formula, symmetry, case, theory, remark, result
VNi2Si3, #69, -, DFT-LDA, -, density of states within about 0.4 eV of the Fermi level 0.534 states/eV per atom; spin polarisation near the Fermi level -1.11 %; largest spin moment on one atom 0.242 μB
Mn3Co2PtNi2, #42, ε_biax = -2.4% in the (001) plane, r2SCAN meta-GGA, doubtful: it relaxed to a cell whose proportions differ from the given one's by over 8%, "density of states within about 0.4 eV of the Fermi level 0.633 states/eV per atom; largest spin moment on one atom 3.754 μB; energy relative to the unstrained cell 12.16 meV/atom; mean in-plane stress, positive in tension -6.852 GPa"
Sc2HfZr2Co2, P1, -, DFT (PBEsol), -, density of states within about 0.4 eV of the Fermi level 1.130 states/eV per atom
Hf3CN2, C2/m, -, DFT (PBEsol), -, density of states within about 0.4 eV of the Fermi level 0.258 states/eV per atom; energy relative to the C2/m order with 50% unlike pairs 9.500 meV/atom